Computed values

* ScGaAl₆N₈ (#6): DFT-HSE06 computed widest gap in the density of states around E_F 4.987 eV, computed energy separation between the highest filled and lowest empty states 4.987 eV
* MgCd₂ZnTeS₃ (#8): SCAN+rVV10 V/N 25 A^3/atom
* LaNiO₃ (#167), vanadium on the nickel site, 25% V-doped: DFT-r2SCAN total spin moment m_s of the cell 5 μ_B, maximum spin magnetic moment on a single atom 1.534 μ_B
* Ag₂TeS₂Se (#9), polonium on the tellurium site, 1 out of 8: DFT-r2SCAN computed widest gap in the density of states around E_F 1.450 eV, computed energy separation between the highest filled and lowest empty states 1.450 eV
* Ti3Mn8Ga (P3m1), Hf substituting for Ti (next to 12 Mn and 4 Ti), 1 in 9: vdW-DF-cx (remark: doubtful: it includes the strain energy of another functional's geometry) energy of substitution 0.1 eV
* (112̄0)-oriented Ni₃CuAl₃ surface (#160), 4.0-Å-thick slab: DFT-r2SCAN electronic density of states near the Fermi level (within about 0.2 eV) 0.603 states/eV per atom, spin polarisation of the electronic states near the Fermi level -23.29 %, maximum spin magnetic moment on a single atom 0.817 μ_B
* SnGeBi₄Se₈ (#8), two-dimensional (2D) nanosheet, 1-layer slab: DFT (LDA) computed bandgap 0.0 eV
* CsCoF3 (P63/mmc), (11-20) surface, 12.5 Å film: DFT-PBEsol work function Φ 4.1 eV
* (110)-oriented V₄CrMn surface (#123), 4.1-Å-thick slab: DFT-HSE06 (remark: doubtful: it includes the strain energy of another functional's geometry) E_surf 3.3 J/m2
* (110)-oriented Rh₄Pt₅Zn surface (#123), 5.8-Å-thick slab: DFT-r2SCAN electronic density of states near the Fermi level (within about 0.2 eV) 1.475 states/eV per atom
* Zr5Pb3Se (P63/mcm), neutral Zr-on-Pb antisite, 36-atom cell, from the pure elements: DFT-HSE06 (remark: doubtful: it includes the strain energy of another functional's geometry) defect formation enthalpy ΔH_f 1.8 eV
* Y₂ZnIn (#225): DFT-r2SCAN length of lattice vector a 7.340 Å
* SiGe (#146), antimony on the germanium site (next to 2 Ge and 2 Si), 1 out of 16: DFT-r2SCAN energy of substitution 0.6 eV
* L12 Pt₃In, gold on the platinum site, 1 out of 24: rMS-RPBEl (remark: doubtful: it includes the strain energy of another functional's geometry) energy of substitution 0.3 eV
* Zr2Rh2In (P4/mbm), neutral In interstitial, 30-atom cell, from the pure elements: DFT-PBEsol (remark: doubtful) defect formation enthalpy ΔH_f 2.2 eV
* Fe5Co2Pd2Ni (P4/mmm): mBEEF electronic density of states near the Fermi level (within about 0.4 eV) 0.658 states/eV per atom, spin polarisation of the electronic states near the Fermi level -61.49 %, maximum spin magnetic moment on a single atom 3.164 μ_B
* LiNbO3-type MgTiO₃: DFT (LDA) computed smallest valence-to-conduction band gap at the same k-point 3.653 eV; vs experiment: MgTiO3 (geikielite, R-3): band gap = 3.7 eV
* Pt₃ZrTeSe₇ (#156), bromine on the selenium site (site 7 of 7), 1 out of 21: r2SCAN+D3(BJ) electronic density of states near the Fermi level (within about 0.4 eV) 0.281 states/eV per atom
* V₂IrTe₆ (#12): DFT-PBEsol net magnetic moment μ 0.3 μB/atom
* Cs₂AuMnBr₆ (#139): DFT-r2SCAN length of lattice vector a 7.901 Å, c-axis length 10.84 Å
* AgCu2AlIn3 (Amm2): DFT-PBEsol computed bandgap 0.0 eV
* (110)-oriented Fr₄TlBr₅ surface (#79), 16.0-Å-thick slab: MS0 electron affinity (EA) 0.8 eV
* EuFe2Si2 (I4/mmm), (101) surface, 10.9 Å film: DFT-PBEsol computed bandgap 0.0 eV
* (111)-oriented Fe₃Sn surface (#221), 6.5-Å-thick slab: PBEsol+DMFT largest screened d-shell local moment in the paramagnetic phase 2.032 μ_B, max. d-shell μ_inst 2.456 μ_B
* (101)-oriented Cs₂SnBr₄I₂ surface (#139), 12.8-Å-thick slab: DFT (LDA) ionization potential 6.1 eV
* Sc₂InF₇ (#65), zirconium on the scandium site, 1 out of 8: DFT-HSE06 computed widest gap in the density of states around E_F 3.646 eV, computed energy separation between the highest filled and lowest empty states 1.213 eV, total spin moment m_s of the cell 1 μ_B, maximum spin magnetic moment on a single atom 0.521 μ_B
* RuCo₂CuAl₄ (#139): DFT-PBEsol ΔE_f -0.5 eV atom⁻¹
* MgRh₆Si₄ (#187), neutral rhodium vacancy (5-fold site), simulation box of 33 atoms: HISS electronic density of states near the Fermi level (within about 0.4 eV) 0.252 states/eV per atom
* HfWO₅ (#6): DFT (LDA) ΔE_f -3.0 eV atom⁻¹
* AlB2-type YB2 (P6/mmm), (10-11) surface, 20.5 Å film: HSE12 (remark: doubtful: it includes the strain energy of another functional's geometry) E_surf 1.9 J/m2
* La₄Ge₃ (#220), silicon on the germanium site, 1 out of 12: DFT-HSE06 energy of substitution 0.5 eV
* K₂NbSnO₆ (#225), vanadium on the niobium site, 1 out of 4: DFT-HSE06 (remark: doubtful: it includes the strain energy of another functional's geometry) energy of substitution 1.8 eV